Calculated properties

α-cristobalite SiO2(101) surface with 4.9 single silanol groups/nm², reaction In-O-H* + SiCl4 → In-O-SiCl3* + HCl (next cycle's ligand exchange; following O-H* + InMe3 → O-InMe2* + CH4 and then O-InMe2* + H2O → O-InMe(OH)* + CH4 and then O-InMe(OH)* + H2O → O-In(OH)2* + CH4; the grafted In is bonded to one O and one OH of the surface), calculated in a cell of 1.63 square nanometers | r2SCAN+rVV10 (remark: not checked against measurements; other bonds change too; the starting surface has a lower form) | reaction energy (from the separated reactants to the separated products): -0.53 eV | reaction energy (from the separated reactants to the adsorbed products, before desorption): -1.03 eV | desorption energy of the gaseous product: 0.50 eV
organosilicate glass (SiCOH) with CH3/Si = 1/3 (Si30C10O55H30 model), reaction Si-CH3 + CH3OH → Si-OCH3 + CH4 of one molecule with one Si-CH3 bond, site selected for a low-lying product state, Si–C distance 1.83 Å, first shell of 3 O and 1 C for the attacked Si, 3 H and 1 Si for the leaving C, Si–C–neighbor angles 110°, 111°, 112° | r2SCAN+rVV10 (remark: this method missed its lab check on reaction energies; the glass is a bond-switching model) | reaction energy (from the free gas and the empty glass, with the by-product removed to the gas, negative if favourable): -1.41 eV
amorphous La2Hf2O7 network, reaction La-O + H2O → La-OH + H-O of one molecule with one La-O bond, lowest obtained in a survey of bonds of the same type | r2SCAN on r2SCAN+rVV10 geometries (remark: the same calculation in r2SCAN+rVV10 missed its lab check on reaction energies; a learned potential made the glass; the search is unsure in glasses with a metal; the attacked bond doesn't fully break; the energy may include a settling of the glass) | reaction energy (from the free gas and the empty glass, negative if favourable): -1.55 eV
surface reaction Si2H6(a) → 2 SiH3(a) on Si-terminated TaSi2 (10-12) precovered with 11.8 Si per square nanometre, 1.53 nm² of surface per periodic cell | rev-vdW-DF2 (remark: not checked against measurements) | reaction energy (each species adsorbed separately): -1.29 eV
H-transfer step from adsorbed Ir(CH2CHCH2)3 to the Ir(100) surface, Ir(CH2CHCH2)3* → Ir(CH2CHCH2)2(CH2CHCH)* + H* | RPBE//rev-vdW-DF2 (remark: this method puts whole depositions too far uphill) | reaction energy (each species adsorbed separately): -2.69 eV
reaction Cu(cod)* → Cu* + cod* on Al/Cu-terminated η2-CuAl(001) (axes b < c < a), cod: 1,5-cyclooctadiene | r2SCAN+rVV10//rev-vdW-DF2 (remark: this method puts whole depositions too far uphill) | reaction energy (each species adsorbed separately): 0.62 eV
the reaction CH3CH2I* → CH3CHI* + H* on Rh(111) precovered with 3.0 CH2CHCH2 per nm², 1.01 nm² cell | RPBE//rev-vdW-DF2 (remark: not checked against measurements; the layer rearranges into a higher form than its reference, and a lower one may exist; an adsorbed state may be short-lived) | reaction energy (each species adsorbed separately): 1.15 eV
reaction N2H4* + I* → NH2NH* + HI* on Mo(110) precovered with 5.3 I per nm², 1.12 nm² of surface per periodic cell | RPBE//rev-vdW-DF2 (remark: not checked against measurements; the layer rearranges into a higher form than its reference, and a lower one may exist) | reaction energy (each species adsorbed separately): 0.76 eV
the reaction TaCp2(NH)* → TaCp2* + NH* on N-terminated ε-TaN(10-11) | rev-vdW-DF2 (remark: this method puts whole depositions too far uphill) | reaction energy (each species adsorbed separately): -0.40 eV
otherwise H-covered Si(001)-2×1 with rebonded SB steps, reaction B2H6(g) → BH3* + BH3(g) (dissociative adsorption) at two neighbouring rebonded atoms at a step's foot (bare Si and bare Si), 4.73 nm² cell | ωB97M-V//r2SCAN+rVV10 (remark: not checked against measurements; other bonds change too) | reaction energy (from the separated reactants to the separated products): -0.73 eV
RuAl(110) with 4.0 chlorine atoms per square nanometre on the terrace, etch step *RuCl3 + *Cl → RuCl4(g) (the Ru is an adatom, and takes Cl from the terrace), simulation cell with a 1.00 nm² cross-section parallel to the surface | RPBE//r2SCAN+rVV10 (remark: not checked against measurements; its electronic state is in doubt; r2SCAN+rVV10's magnetism here may be an artefact) | reaction energy (to the adsorbed products, before desorption): -0.44 eV
reaction W((CH3)3CN)2(N(CH3)2)2* → W((CH3)3CN)(N(CH3)2)2* + (CH3)3CN* on W(110) | optB88-vdW//rev-vdW-DF2 (remark: this method puts whole depositions too far uphill) | reaction energy (each species adsorbed separately): -1.56 eV
Cl/Si0.5Ge0.5(100)-(2×1) at a coverage of one Cl on each dimer atom, etch step (*Ge)(*Si)(*SiCl)GeCl + H(g) → (*Ge)(*Si)GeHCl + *SiCl• (H• breaking the Ge-Si dimer bond, from the Ge side), at a site with one Ge that starts bonded to Cl at 2.16, Si at 2.41, Si at 2.47 and Ge at 2.44 Å, whose 2.47 Å bond breaks, 1.22 nm² cell | r2SCAN+rVV10 (remark: not checked against measurements; one random arrangement of the alloy) | reaction energy (from the separated reactants to the product): -1.24 eV
the reaction ZrBr2* + H* → ZrBr* + HBr* on Si-terminated ZrSi2(021) (axes c < a < b) | optB88-vdW//rev-vdW-DF2 (remark: this method puts whole depositions too far uphill) | reaction energy (each species adsorbed separately): 2.08 eV
SiH2Cl2* dissociation to SiH2Cl* + Cl* on the Si-terminated (011) surface of MnP-type RhSi, axes ordered b < a < c, with a precoverage of 12.6 Si per nm², 1.58 nm² of surface per periodic cell | rev-vdW-DF2 (remark: not checked against measurements; the surface itself rearranges; the search may have missed a lower arrangement of the layer) | reaction energy (each species adsorbed separately): -0.77 eV
amorphous Al3O3N network, reaction Al-N + HCl → Al-Cl + H-N of one molecule with one Al-N bond, scission of one typical 1.84 Å bond, first shell of attacked Al: 1 O + 3 N, of departing N: 4 Al, Al–N–Al angles involving this bond 102°, 107° and 118° | rev-vdW-DF2 on r2SCAN+rVV10 geometries (remark: the same calculation in r2SCAN+rVV10 missed its lab check on reaction energies; a learned potential made the glass; other bonds change too; the search is unsure in glasses with a metal; the molecule falls apart with no barrier; the attacked bond doesn't fully break; includes a lasting rearrangement of the glass) | reaction energy (from the free gas and the empty glass, negative if favourable): 2.74 eV
elementary step Pt(CH2CHCH2)2* + H* → Pt(CH2CHCH2)* + CH3CHCH2* on Pt(111) | optB88-vdW//rev-vdW-DF2 (remark: this method puts whole depositions too far uphill) | reaction energy (each species adsorbed separately): -0.17 eV
a-C:H with 36 at.% H (modeled as C96H54), reaction C=C + NH3 → C(NH2)-CH of one molecule with one C=C bond, at one 1.34 Å bond picked as typical, with the attacked C bonded to 1 H and 2 C, and the double bond's other C to 3 C at angles of 117° and 126° to the bond | r2SCAN+rVV10 (remark: this method missed its lab check on reaction energies; the glass is a bond-switching model) | reaction energy (from the free gas and the empty glass, negative if favourable): 1.30 eV
the reaction SiHN(CH2CH(CH3)(O))(CH3)2* → SiN(CH2CH(CH3)(O))(CH3)2* + H* on Ni(111) | r2SCAN+rVV10//rev-vdW-DF2 (remark: not checked against measurements) | reaction energy (each species adsorbed separately): -0.26 eV
Cl elimination from adsorbed SiH3Cl to adsorbed SiH3 on Si-terminated PtSi(011) (lattice axes b < a < c) carrying 5.1 F/nm², 1.58 nm² of surface per periodic cell | optB88-vdW//rev-vdW-DF2 (remark: not checked against measurements; the surface itself rearranges; the layer rearranges into a higher form than its reference, and a lower one may exist) | reaction energy (each species adsorbed separately): 0.12 eV
α-Al2O3(0001) hydroxylated to 5.1 terminal OH/nm² and 5.1 bridging OH/nm², reaction O-H* + MgCp2 → O-Mg(C5H5)* + CpH (first ligand exchange), calculated in a cell of 1.37 square nanometers | rev-vdW-DF2//r2SCAN+rVV10 (remark: not checked against measurements) | reaction energy (from the separated reactants to the separated products, at the best site found): -1.84 eV
CH3CH* → CH3* + CH* on the Sc/Si-terminated ScSi(010) surface (lattice parameters c < a < b) | r2SCAN+rVV10//rev-vdW-DF2 (remark: not checked against measurements) | reaction energy (each species adsorbed separately): -0.56 eV
bond-breaking step that turns adsorbed CH2CH into adsorbed CH2C plus hydrogen adatom on Si/Ti-terminated Ti5Si3(0001) | rev-vdW-DF2 (remark: not checked against measurements; the program warned about an electronic state; an adsorbed atom has sunk below the surface) | reaction energy (each species adsorbed separately): -0.96 eV
loss of one H atom from adsorbed CH3OH to the Ru(0001) surface, leaving CH2OH* and H*, at a CO precoverage of 9.8 per nm², 1.02 nm² of surface per periodic cell | r2SCAN+rVV10//rev-vdW-DF2 (remark: not checked against measurements) | reaction energy (each species adsorbed separately): 0.10 eV
otherwise clean Al0.5Ga0.5N(10-10) surface, reaction CH3* + H* → CH4(g) (recombinative desorption) at two bonded surface atoms (Ga-CH3 and N-H), cell cross-section 1.27 nm² parallel to the surface | rev-vdW-DF2//r2SCAN+rVV10 (remark: not checked against measurements; one random arrangement of the alloy) | reaction energy (to the separated products): 1.47 eV | reaction energy (to the adsorbed products, before desorption): 1.27 eV | desorption energy of the gaseous product: 0.21 eV
the reaction Cu(CH3CH(CH2)CH3)* → Cu(CH3C(CH2)CH3)* + H* on Al/Cu-terminated θ-CuAl2(101) | r2SCAN+rVV10//rev-vdW-DF2 (remark: this method puts whole depositions too far uphill; a bond is so stretched that an adsorbate may be little more than its pieces) | reaction energy (each species adsorbed separately): 0.11 eV
CoI* -> Co* + I* on Co/Si-terminated CoSi2 (110) | rev-vdW-DF2 (remark: this method puts whole depositions too far uphill) | reaction energy (each species adsorbed separately): -0.20 eV
amorphous GeSe network, reaction Ge-Ge + H2S → Ge-SH + H-Ge of one molecule with one Ge-Ge bond, averaged over 3 representative bonds | PBE0-D3(BJ) on r2SCAN+rVV10 geometries (remark: the same calculation in r2SCAN+rVV10 missed its lab check on reaction energies; a learned potential made the glass; many such bonds gave no path; at some sites the attacked bond doesn't fully break; at some sites it includes a lasting rearrangement of the glass) | reaction energy (from the free gas and the empty glass, negative if favourable): 0.70 eV
decomposition of surface-bound CH3C(CH3)NCCH3 to surface-bound CH3C(CH3)N and CH3C on aluminum-terminated NiAl(100) | optB88-vdW//rev-vdW-DF2 (remark: not checked against measurements) | reaction energy (each species adsorbed separately): -0.99 eV
reaction ZrHCpCl2* → ZrCpCl2* + H* on Al-terminated D023-ZrAl3(110) | r2SCAN+rVV10//rev-vdW-DF2 (remark: this method puts whole depositions too far uphill) | reaction energy (each species adsorbed separately): 0.20 eV
(111) surface of palladium carrying 1.0 F per nm² on the terrace, etch step *Pd + *F → PdF(g) (the Pd is an adatom, and takes F from the terrace), simulation cell with a 1.05 nm² cross-section parallel to the surface | RPBE//r2SCAN+rVV10 (remark: not checked against measurements; its electronic state is in doubt) | reaction energy (to the adsorbed products, before desorption): -0.28 eV
ZrO2(001) (monoclinic, clean surface), etch step HF(g) → F (on 1 Zr) + H (on 1 O), with the surface's Zr-O formed, and Zr-O parted (HF splitting its H-F bond, starting over Zr and O), computational cell spanning 1.07 nm² in the surface plane | HSE06-D3(BJ)//r2SCAN+rVV10 (remark: not checked against measurements; the surface is metastable, as it has a lower form) | reaction energy (from the separated reactants to the product): -3.05 eV